| crystal | case | method | remark | activation barrier from the separately adsorbed reactants [eV] |
|---|---|---|---|---|
| surface reaction TaCl5(ads) + SiCl3(ads) → TaCl4(ads) + SiCl4(ads) on Si-terminated TaSi2(10-12) | - | r2SCAN+rVV10//rev-vdW-DF2 | the same calculation in rev-vdW-DF2 missed its lab check; the surface itself rearranges; the barrier may be far too high, as the path may not begin at the reactant's lowest pose; further bonds break past the saddle | 1.64 |
| reaction Ru(EtCp)(dmpd)* + O* → Ru(EtCp)* + CH3C(CH2)CHC(CH2)(CH3)O* on Ru(10-15) | dmpd: 2,4-dimethylpentadienyl | r2SCAN+rVV10//rev-vdW-DF2 | the same calculation in rev-vdW-DF2 missed its lab check; the saddle is only one stage's, and another may be higher; a lower path, on which other bonds change too, may exist; the barrier may be far too high, as the path may not begin at the reactant's lowest pose; DFT didn't follow the whole path | 3.58 |
| Langmuir–Hinshelwood step Al(CH3)2* + MoF5* → Al(CH3)2F* + MoF4* on Mo(110) | - | optB88-vdW//rev-vdW-DF2 | the same calculation in rev-vdW-DF2 missed its lab check; only an estimate, as no saddle converged; the top lies below the separated reactants or products | -0.06 |
| the reaction Rh(EtCp)* + O* → Rh(cyclo[C(CHCH3)CHCHCHCH])* + OH* on Rh(211) | - | optB88-vdW//rev-vdW-DF2 | the same calculation in rev-vdW-DF2 missed its lab check | 1.11 |
| formation of cyclo[C(CHCH3)CHCHCHCH]* and OH* from adsorbed ethylcyclopentadienyl and O* on Co(0001) | - | optB88-vdW//rev-vdW-DF2 | the same calculation in rev-vdW-DF2 missed its lab check | 1.22 |
| step Si3H8* + I* → SiH3SiH2SiH2* + HI* on the Si-terminated (112) facet of the tetragonal phase of MoSi2 | - | r2SCAN+rVV10//rev-vdW-DF2 | the same calculation in rev-vdW-DF2 missed its lab check | 1.19 |
| the reaction CuCl* + Al* → AlCl* + Cu* on Cu(111) | - | RPBE//rev-vdW-DF2 | the saddle is only one stage's, and another may be higher; a lower minimum lies just before the saddle; DFT didn't follow the whole path; the top lies below the separated reactants or products | -0.42 |
| surface reaction WF2* + H* ⟶ WF* + HF* on the W(110) slab | - | r2SCAN+rVV10//rev-vdW-DF2 | the same calculation in rev-vdW-DF2 missed its lab check; only an estimate, as no saddle converged | 2.12 |
| surface reaction CHCH(CH)O* + O* ⟶ CHCH(C)O* + OH* on the Ir(211) slab | - | r2SCAN+rVV10//rev-vdW-DF2 | the same calculation in rev-vdW-DF2 missed its lab check | 1.69 |
| surface reaction Al(N(CH3)2)3(ads) + RhF6(ads) → Al(N(CH3)2)3F(ads) + RhF5(ads) on Al/Rh-terminated RhAl(110) | - | rev-vdW-DF2 | this method missed its lab check; the path may rise further; a lower minimum lies just before the saddle; only an estimate, as no saddle converged; further bonds break past the saddle; the top lies below the separated reactants or products | -1.31 |
| the reaction Al(CH3CH(CH2)CH3)* + H* → Al* + CH3CH(CH3)CH3* on Al-terminated Al3Ta(110) | - | optB88-vdW//rev-vdW-DF2 | the same calculation in rev-vdW-DF2 missed its lab check; a lower minimum lies just before the saddle | 1.34 |
| reaction TiCpCl3* + Al(CH3)3* → Al(CH3)3Cl* + TiCpCl2* on Al-terminated Al3Ti(110) | - | optB88-vdW//rev-vdW-DF2 | the same calculation in rev-vdW-DF2 missed its lab check; only an estimate, as no saddle converged | 0.65 |
| the reaction TiF* + H* → Ti* + HF* on N/Ti-terminated TiN(100) | - | rev-vdW-DF2 | this method missed its lab check; a structure isn't fully relaxed; freeing the products takes more than this barrier; a reactant or product has no intact minimum | 2.04 |
| formation of NH2* and OH* from NH3* and O* on the Si-terminated (011) facet of MnP-type RhSi (b < a < c setting) | - | r2SCAN+rVV10//rev-vdW-DF2 | the same calculation in rev-vdW-DF2 missed its lab check; a lower minimum lies just before the saddle; the top lies below the separated reactants or products | -0.56 |
| elementary step AlH(CH3)2I(ads) + Cu(ads) → Al(CH3)2I(ads) + CuH(ads) on θ-CuAl2(001) with Al termination | - | optB88-vdW//rev-vdW-DF2 | the same calculation in rev-vdW-DF2 missed its lab check; the surface itself rearranges; only an estimate, as no saddle converged | 0.98 |